First-principles data

| compound | case | functional | remark | result |
|---|---|---|---|---|
| gaseous tris(trimethylsilyl)antimony (Sb(SiMe3)3) | Sb atom (bonded to 3 Si), isolated molecule | PBEsol ΔSCF on r2SCAN+rVV10 geometries | its lab check passed, but lacked some of these elements; its calibration, in a metal, may not carry over | Sb 3d5/2 XPS binding energy on the vacuum scale with single-line experimental calibration 533.05 eV |
| surface of dried amorphous SiO₂, with exposed Si atoms under strain and 1.4 free OH per square nanometre | Zr atom (in Cl3Zr; bonded to 3 Cl, and to O of the surface) of reacted ZrCl4 (split into Cl3Zr (on O) and Cl (on Si)), adsorbed at a surface density of 0.69 × 10¹⁴ per cm² | r2SCAN ΔSCF on r2SCAN+rVV10 geometries | its lab check passed, but had no case like this; one small patch, and a learned potential made the glass; the surface is metastable, as it has a lower form; its calibration, in a metal, may not carry over; other products may be lower; less sure for a transition metal in a compound | Zr 3d5/2 XPS binding energy referred to the vacuum level of the surface before adsorption and calibrated to a single measured peak 188.51 eV |
| reaction chd* → cyclo[CH2CHCHCHCHCH]* + H* on Si-terminated C49-TiSi2(021) (axes a < c < b) | chd: 1,3-cyclohexadiene | rev-vdW-DF2 | not checked against measurements; the surface itself rearranges | reaction energy relative to isolated adsorbed species, without coadsorbate interactions -0.03 eV |
| gas-phase dissociative ionization e⁻ + Sn(OtBu)3 → Sn(OtBu)2 + OtBu⁺ (rearranged) + 2 e⁻ | - | PBE0-D3(BJ)//ωB97X-D3(BJ) | not checked against measurements | thermochemical threshold at 0 K 7.31 eV |
| O-site F dopant in low-density a-InGaZnO₄ (5.53 g/cc) | O site, original bond lengths 1.96 Å (Zn), 2.05 Å (In), 2.07 Å (In), Fermi energy at the CBM, relative to ½F₂ and ½O₂ | HSE06 | a learned potential made the glass; not checked against measurements; one site in one model | formation energy at charge +1 -1.00 eV |
| gas-phase reaction P(iBu)Cl2 → PCl2 + iBu | - | PBE0-D3(BJ) | - | enthalpy of bond dissociation at 298 K 278.0 kJ mol⁻¹; ΔS of reaction at T = 298 K and p = 1 bar 192 J/(mol K) |
| self-trapped holes (a peroxide at charge +2) in amorphous In-Ga-Zn oxide (In:Ga:Zn = 2:1:2) | on atoms within a few Å of an O site at the top of the valence band, originally bonded to Zn at 1.97 Å, Zn at 2.01 Å, In at 2.12 Å, In at 2.15 Å | HSE06 (relaxed in HSE06) | a learned potential made the glass; not checked against measurements, and a related check on crystals missed; one site in one model | effective Hubbard correlation energy U of the defect -0.39 eV |
| NH₂/NH-terminated amorphous Si₃N₄ (4.3 NH₂/nm², 4.3 NH/nm²) | (cyclopentadienyl)tris(dimethylamido)hafnium adsorbed on a full inhibitor layer of pivalic acid (bound by tBuCOOH + NH2* → C5H9O2* + NH3; 3.4 per nm²), supercell area of 1.16 nm² | transition-state theory on r2SCAN+rVV10 | not checked against measurements; one patch of a glass that a learned potential made; the slab has a lower form; with estimated vibrations | activation energy of non-dissociative desorption at 250 °C (Arrhenius) 0.64 eV; log10 of the desorption prefactor of the molecularly adsorbed species in s⁻¹ at 250 °C 19.1; common logarithm of k_des in s⁻¹ for the molecularly adsorbed species leaving intact at 150 °C 11.5; common logarithm of k_des in s⁻¹ for the molecularly adsorbed species leaving intact at 250 °C 13.0 |